Simulation summary

a collision-limit estimate on ωB97M-V//PBE0-D3(BJ) predicts that the gas-phase reaction BCl2(acac) → BCl(acac) + Cl (acac: acetylacetonato) (remark: not checked against measurements) has a log10 of an upper bound on the high-pressure rate constant in s⁻¹ at 200 °C of -19.3, a log10 of an upper bound on the high-pressure rate constant in s⁻¹ at 300 °C of -12.9 and a log10 of an upper bound on the high-pressure rate constant in s⁻¹ at 400 °C of -8.4.